| compound | symmetry | case | theory | remark | result |
|---|---|---|---|---|---|
| CH3N(CH)CH3* on Ru(0001) | - | - | RPBE//rev-vdW-DF2 | the same calculation in rev-vdW-DF2 missed its lab check; some starts fell apart, so it may be short-lived | formation energy (against CH4(g), NH3(g) and H2(g)) 3.65 eV |
| gaseous AlMe(OEt)⁻ | - | singlet, anion of: ethoxo(methyl)aluminium | ωB97X-D3(BJ) | - | Hirshfeld charge on the Al atom -0.15 e; Hirshfeld charge on the methyl ligand -0.39 e; Hirshfeld charge on the ethoxo ligand -0.46 e |
| ZrSiO4 | #141 | K interstitial defect | r2SCAN with HSE06 band edges | a lower state may be missing; the carriers may be the host's own | zero phonon line (hole capture at charge 0) 5.15 eV; relaxation energy (hole capture at charge 0) 0.52 eV; mean phonon energy (hole capture at charge 0) 89 meV; lower bound on the Huang Rhys factor (hole capture at charge 0) 5.9; classical barrier to nonradiative capture (hole capture at charge 0) 10.29 eV; emission width at 300 K (hole capture at charge 0) 0.52 eV |
| electron-impact cracking of ZrCl3(NH2) gas to ZrCl2(NH2)⁺ + Cl + 2e⁻ | - | - | B2GP-PLYP-D3(BJ)//ωB97X-D3(BJ) | not checked against measurements | thermochemical threshold energy at 0 K 12.11 eV |